First-principles data

Calculations on the band of the torsion of OH bonded to Si (one mode per cell) at the reacting site before the step O-Hf(C5H5)2Cl* + H2O → O-Hf(C5H5)2(OH)* + HCl (earlier: HfCp2Cl2 binds at O-H and loses Cl as HCl) on hydroxylated α-cristobalite SiO2(101) (single silanols, 4.9 OH/nm²) (slab model with a cell area of 1.6 nm²) with PBEsol (remark: not checked against measurements; less sure, as it couples to atoms that were held; rough, from few k-points) yield an infrared intensity (per cell, summed over both in-plane directions) of 91 km/mol. Calculations on the band of the antisymmetric C-H stretch of CH3 bonded to N (the lower in wavenumber of 2 such; 9 modes per cell) at the reacting site after the step O-H* + Hf(NMe2)4 → O-Hf(NMe2)3* + HNMe2 on (0001) face of beta-Si3N4 carrying 6.0 OH sites and 6.0 NH sites per nm² (slab model with a cell area of 1.5 nm²) with r2SCAN+rVV10 (remark: not checked against measurements; the product may have lower forms) yield an infrared intensity (per cell, field normal to the surface) of 120 km/mol.